Calculated properties

The (110) surface of CoCu2 [Fm-3m] (9.8 Å film) was studied in DFT-PBEsol (remark: doubtful: it includes the strain energy of another functional's geometry), where its surface energy equals 1.74 J/m2.